| formula | theory | remark | ΦBn [eV] | ΦBp [eV] |
|---|---|---|---|---|
| Fm-3m NbN(100) on Fm-3m ThO2(110) | r2SCAN+rVV10 with HSE06 band edges | this method failed a lab check: a barrier's change between two metals on one substrate | 1.84 | 4.19 |
| Si(111) covered by Y3Ge5 | r2SCAN with HSE06 band edges | - | 0.162 | 0.957 |
| Dy on BeTe(001) | r2SCAN with HSE06 band edges | this method failed a lab check: a barrier's change between two contacts on one III–V crystal; this method failed a lab check: a barrier's change between two nitrides or other such compounds on Si or Ge; 4f levels left out | 0.854 | 1.55 |
| P63/mmc Ti2GaN(0001) on P-3m1 La2O2S(0001) | r2SCAN+rVV10 with HSE06 band edges | this method failed a lab check: a barrier's change between two metals on one substrate | 0.580 | 3.50 |